Ti vacancy in a stack of amorphous HfO2 between TiN(001) electrodes with 5.2 more O per nm², interface 1, first electrode layer from the oxide, 5 nitrogen and 1 oxygen neighbours, N = 8.6×10¹³ cm⁻² | LAK (remark: one site in one model; includes another atom's leaving its site; not checked against measurements) | formation energy at the electrode's Fermi level (against hcp Ti) 3.65 eV
V_O in a TiN(001)/m-ZrO₂(010)/TiN(001) stack, within the monoclinic ZrO₂ layer, d = 6.5 Å from the electrode's outermost plane, interface 2, 3 Zr neighbours, 9.2×10¹³ cm^-2 | DFT-HSE06 (remark: one site in one model; not checked against measurements) | defect formation energy at the electrode Fermi level, referenced to O₂ molecules 6.18 eV | scavenging energy to move this site's O into the electrode (negative if favourable) (on an inner site of the electrode's N in its middle plane, which is pushed towards the interface or into it) 7.77 eV | scavenging energy for moving this site's O into an existing N vacancy in the electrode (negative = favourable) 2.20 eV | E(O moved to nearer interface) − E(O at this site) 0.85 eV